We ran HSE06 on r²SCAN geometries on an O atom (bonded to 2 In and 1 Ga at 1.99 to 2.11 Å) in amorphous indium gallium zinc oxide with an atomic ratio of In:Ga:Zn = 2:1:2 (non-defective cell, melt-quench realization 4) (remark: such values missed their lab check; a learned potential made the glass) and found that its nuclear quadrupole coupling constant C_Q of ¹⁷O is 6.15 MHz.